At the PET-OMat-S (machine-learned potential) level, ReSn₄ intermetallic in Fmmm (cell parameters taken from MnSn₄) shows a max. Γ phonon freq. (computed cell) of 190.1 cm⁻¹. At the r²SCAN level, post-perovskite MgGeO3 in Cmcm shows a max. Γ phonon freq. (computed cell) of 753.8 cm⁻¹. According to r²SCAN, Rb₂Sb₂STeSe₂ in P1 has a max. Γ phonon freq. (computed cell) of 327.2 cm⁻¹. At the PET-OMat-S (machine-learned potential) level, chalcopyrite MgSnAs₂ shows a max. Γ phonon freq. (computed cell) of 273.3 cm⁻¹. According to PET-OMat-S (machine-learned potential), PdPt₂Cu intermetallic in P4/mmm has a max. Γ phonon freq. (computed cell) of 233.0 cm⁻¹ and an enthalpy of mixing ΔH_mix from the Pm3̄m end members Pd₃Cu and Pt₃Cu of -0.486 meV atom⁻¹. At the GGA-PBEsol level, wurtzite GaN in P63mc shows a max. Γ phonon freq. (computed cell) of 679.5 cm⁻¹. At the r²SCAN level, tin(IV) sulfide in I4̄2d shows a max. Γ phonon freq. (computed cell) of 371.7 cm⁻¹. According to HSE06, strontium copper telluride (SrCu₂Te₂) in Fmmm has a max. Γ phonon freq. (computed cell) of 145.3 cm⁻¹. At the rVV10 level, AuC₄N₃ in Ima2 shows a max. Γ phonon freq. (computed cell) of 2253 cm⁻¹. At the r²SCAN level, GdSiO in C2/m ([112̄0] axis strained uniaxially by -1%) shows a max. Γ phonon freq. (computed cell) of 502.8 cm⁻¹, a largest single-site spin moment (m_max) of 6.903 μB, an energy relative to the unstrained structure of 0.950 meV atom⁻¹ and a σ (uniaxial, tension positive) of -1.710 GPa. At the HSE03 level, niobium vanadium oxide (NbV₃O₁₀) in P1 shows a max. Γ phonon freq. (computed cell) of 1124 cm⁻¹ and an enthalpy of mixing ΔH_mix from the Cc end members V₂O₅ and Nb₂O₅ of 18.36 meV atom⁻¹. According to r²SCAN, SnGe₆C in Cm has a max. Γ phonon freq. (computed cell) of 625.6 cm⁻¹.